Calculated properties

r2SCAN meta-GGA predicts that AgAu3La4 (Pm) has an a of 5.938 Å, a b-axis lattice constant of 4.895 Å and a lattice parameter c of 7.665 Å.

HSE06+D3 gives PtS6Sn2 (C2/m) a computed band gap of 2.31 eV.